Simulation summary

Within rev-vdW-DF2, Ta2MnS2Se4 (#156) (spins alternating (10-10) planes) is found to have a theoretical band gap of 0.00 eV.
zeta-phase Ta4C3 was studied in r2SCAN+rVV10, where its theoretical band gap equals 0.00 eV.
Within PBEsol+D3(BJ), LiBiO2 (#11) is found to have a theoretical band gap of 2.31 eV.
Ag6AsPS8 (#6) was studied in GW (G0W0@r2SCAN), where its theoretical band gap equals 1.81 eV.
Within DFT-LDA, RhTeBr (#156) is found to have a theoretical band gap of 0.43 eV.
Within DFT (PBEsol), PdAu2Zn5 (#139) is found to have a theoretical band gap of 0.00 eV.
Within evGW@r2SCAN, CdPb4S5 (#139) is found to have a theoretical band gap of 1.31 eV.
Al3NP2 (#156) was studied in DFT (PBEsol) (remark: doubtful: the gap is so narrow that the bands may be crossed or inverted), where its theoretical band gap equals 0.02 eV.